First-principles data

Ga<sub>2</sub>O<sub>3</sub> with an amorphous structure, Ga atom (neighbours O at 1.84, 1.89 and 1.90 Å; H at 1.56 Å; nearest metal Ga at 3.03 Å; 1.56 Å from the defect) at an O vacancy holding one H (charge +1; as H on metal; the missing O was bonded to 3 Ga; nearest metals Ga at 1.9 Å, Ga at 2.2 Å, Ga at 2.3 Å, Ga at 3.3 Å and Ga at 3.7 Å); r²SCAN (remark: not checked against measurements; a learned potential made the glass; without the cell's charged background, about 0.2 eV higher per unit of positive charge; with the core hole its sign may differ); Ga 1s binding energy shift in the initial-state approximation, relative to the Ga mean in the pristine film 0.43 eV; Ga 1s binding energy shift in the initial-state approximation, relative to the same atom without the defect 0.08 eV
a-InGaZnO<sub>4</sub> at a low density of 4.75 g/cm³, Ga atom (bonded to 4 O; 2.30 Å from the defect) at interstitial H (charge -1; as a hydroxyl; nearest metals Ga at 2.3 Å, Zn at 2.5 Å, Ga at 2.7 Å, Ga at 2.8 Å and Zn at 3.0 Å); r²SCAN (remark: not checked against measurements; a learned potential made the glass; it may ionize in a larger cell; metals trap two of the electrons, and in HSE06 such forms are almost never as stable as charge +1; includes a lasting rearrangement of the glass; without the cell's charged background, about 0.2 eV higher per unit of positive charge; with the core hole its sign may differ); Ga 1s binding energy shift in the initial-state approximation, relative to the Ga mean in the pristine film 0.22 eV; Ga 1s binding energy shift in the initial-state approximation, relative to the same atom without the defect 0.29 eV
amorphous multicomponent oxide with In, Ga and Zn cations in a mole ratio of 3:1:2, Ga atom (bonded to 4 O; to 5 O without the defect; 2.33 Å from the defect) at an O vacancy holding one H (charge +1; as H on metal; the missing O was bonded to 2 In, 1 Ga and 1 Zn; nearest metals Zn at 2.0 Å, In at 2.1 Å, Ga at 2.3 Å, In at 2.5 Å and Zn at 3.2 Å); r²SCAN (remark: not checked against measurements; a learned potential made the glass; without the cell's charged background, about 0.2 eV higher per unit of positive charge; with the core hole its sign may differ); Ga 1s binding energy shift in the initial-state approximation, relative to the Ga mean in the pristine film 0.11 eV; Ga 1s binding energy shift in the initial-state approximation, relative to the same atom without the defect 0.40 eV